Computed values

Within r2SCAN meta-GGA, triclinic IrBaO$_5$ (#2) (remark: without LO-TO splitting) is found to have a highest Γ-point phonon frequency of 795 cm⁻¹.